Simulation summary

rVV10 gives AsSeI (C2/m) a D_calc of 5.052 g/cm^3, an average distance from each atom to its closest neighbor of 2.730 Å, a cell length a of 13.90 Å, a lattice constant b of 3.986 Å, a c of 6.884 Å and a conventional-cell β of 104.6 degrees.